HgKO₂Rb (I4mm, tetragonal), +2.4% uniaxial strain along [001], other dimensions held by MS2 -> calculated smallest direct gap 2.337 eV
cubic CaVO3 (Pm-3m), at 6 GPa by CHGNet 0.3.0 (machine-learned potential) -> volume 11.1 Å³/atom
Ca2Hg2CS (P-6) by DFT-PBE -> formation energy -0.11 eV/atom
GeSSe, atomically thin sheet by DFT-HSE06 -> calculated band gap 0.76 eV
BiCuOSe (P4/nmm, tetragonal), at 5 GPa by DFT-HSE06 -> calculated smallest direct gap 1.490 eV
SZn (P6₃mc, hexagonal), +2% biaxial strain in the (0001) plane by DFT-PBEsol -> calculated smallest direct gap 1.871 eV [experiment: unstrained SZn (zincblende, F-43m): band gap = 3.68 eV (300 K)]
Cd₆S₃Se₂Te (Cm, monoclinic), +1% biaxial strain in the (001) plane by DFT-PBE -> energy relative to the unstrained cell 1.088 meV/atom, mean in-plane stress, positive in tension 0.602 GPa
AsB₄InSb₄ (R3m, rhombohedral) by DFT-PBE -> density of states within about 0.2 eV of the Fermi level 0.235 states/eV per atom
CuO₁₆P₄V₃ (Pm, monoclinic) by PBE+U -> magnetic moment 0.25 μB/atom
MoO₆W (Cmm2, orthorhombic), -1% uniaxial strain along [100] by vdW-DF-C09 (remark: doubtful) -> electron effective mass 0.38 m_e
CaGeO₂SnSr₅ (Amm2, orthorhombic) by optB88-vdW -> volume 25.6 Å³/atom
PtTe (Fm3̄m, cubic) by DFT-PBEsol -> density 12.86 g/cm³, mean distance to the nearest neighbour 2.752 Å, lattice constant a 5.504 Å, shortest distance from Pt to another atom 2.752 Å